{"formula": "Y3InC", "sg": "Pm-3m", "xc": "r2SCAN", "absorption of a small sphere in water (400 to 700 nm) [μm²/μm³]": 12, "absorption of a small sphere in water (700 to 1350 nm) [μm²/μm³]": 4.4}
{"formula": "Mg7Cu", "sg": "P-6m2", "xc": "r2SCAN", "absorption of a small sphere in water (400 to 700 nm) [μm²/μm³]": 5.6, "absorption of a small sphere in water (700 to 1350 nm) [μm²/μm³]": 1.4}